Computed values

trigonal ZnMgSe2 [P3m1, #156] by DFT-PBE => elastic constant C13 31.36 GPa, elastic constant C33 91.50 GPa, elastic constant C44 16.13 GPa, Poisson's ratio (Hill average) 0.326, longitudinal speed of sound in a polycrystal 4.321 km/s, transverse speed of sound in a polycrystal 2.196 km/s
tetragonal Ga2PAs [P-4m2, #115] by DFT-PBEsol => elastic constant C13 54.48 GPa, elastic constant C33 121.7 GPa, elastic constant C44 60.74 GPa, Poisson's ratio (Hill average) 0.242, Vickers hardness (empirical estimate) 7.253 GPa, longitudinal speed of sound in a polycrystal 5.435 km/s
CaHgOS [P63mc] by DFT (LDA) => elastic constant C13 55.68 GPa, elastic constant C33 111.7 GPa, elastic constant C44 12.52 GPa, Poisson's ratio (Hill average) 0.382, longitudinal speed of sound in a polycrystal 4.000 km/s, transverse speed of sound in a polycrystal 1.746 km/s
CdGeN2 [P3m1] by RPBE => elastic constant C13 59.18 GPa, elastic constant C33 248.7 GPa, elastic constant C44 31.88 GPa
InAlSb2 [P3m1] by DFT (LDA) => elastic constant C13 26.21 GPa, elastic constant C33 105.6 GPa, elastic constant C44 21.18 GPa, Poisson's ratio (Hill average) 0.280, Vickers hardness (empirical estimate) 3.982 GPa, longitudinal speed of sound in a polycrystal 4.084 km/s
HgBe2S3 [P63mc] by DFT-PBE => elastic constant C13 42.17 GPa, elastic constant C33 186.1 GPa, elastic constant C44 34.70 GPa
Mg3P2 [P-3m1] by DFT-PBEsol => elastic constant C13 32.81 GPa, elastic constant C33 103.2 GPa, elastic constant C44 32.99 GPa, Poisson's ratio (Hill average) 0.296, longitudinal speed of sound in a polycrystal 6.672 km/s, transverse speed of sound in a polycrystal 3.590 km/s
tetragonal NbAlPb2O6 [P4/mmm, #123] by DFT (LDA) => elastic constant C13 125.6 GPa, elastic constant C33 320.5 GPa, elastic constant C44 109.9 GPa, Poisson's ratio (Hill average) 0.264, longitudinal speed of sound in a polycrystal 6.279 km/s, transverse speed of sound in a polycrystal 3.553 km/s
tetragonal Al2AsSb [P-4m2, #115] by DFT-PBE => elastic constant C13 39.99 GPa, elastic constant C33 88.57 GPa, elastic constant C44 43.08 GPa, Poisson's ratio (Hill average) 0.246, Vickers hardness (empirical estimate) 5.213 GPa, longitudinal speed of sound in a polycrystal 5.143 km/s
TiSnS4 [I-4] by DFT-r2SCAN => elastic constant C13 16.33 GPa, elastic constant C33 36.48 GPa, elastic constant C44 15.26 GPa
Li2SbVO6 [R-3] by DFT-PBEsol => elastic constant C13 115.2 GPa, elastic constant C33 268.0 GPa, elastic constant C44 114.8 GPa, Poisson's ratio (Hill average) 0.238, longitudinal speed of sound in a polycrystal 7.757 km/s, transverse speed of sound in a polycrystal 4.547 km/s
tetragonal Hf2CN [P4/mmm, #123] by DFT-PBE => elastic constant C13 104.6 GPa, elastic constant C33 543.1 GPa, elastic constant C44 176.9 GPa
tetragonal Al3P2As [I-4m2, #119] by DFT-PBEsol => elastic constant C13 62.20 GPa, elastic constant C33 120.4 GPa, elastic constant C44 56.62 GPa, Poisson's ratio (Hill average) 0.274, Vickers hardness (empirical estimate) 6.581 GPa, longitudinal speed of sound in a polycrystal 7.025 km/s
rhombohedral Li2SbPO6 [R-3, #148] by DFT-PBEsol => elastic constant C13 132.1 GPa, elastic constant C33 281.1 GPa, elastic constant C44 144.0 GPa, Poisson's ratio (Hill average) 0.229, longitudinal speed of sound in a polycrystal 8.269 km/s, transverse speed of sound in a polycrystal 4.901 km/s
tetragonal TlAg [P4/mmm, #123] by DFT-r2SCAN (remark: doubtful: it relaxed to a cell whose proportions differ from the given one's by over 8%) => elastic constant C13 49.74 GPa, elastic constant C33 51.65 GPa, elastic constant C44 3.05 GPa, Poisson's ratio (Hill average) 0.483, longitudinal speed of sound in a polycrystal 2.114 km/s, transverse speed of sound in a polycrystal 0.388 km/s
1T-TiSe2 by PBE+D3(BJ) => elastic constant C13 18.30 GPa, elastic constant C33 61.01 GPa, elastic constant C44 22.49 GPa [experiment: C33 = 39 GPa (trigonal, single crystal, inelastic neutron scattering), C44 = 14.3 GPa (trigonal, single crystal, inelastic neutron scattering)]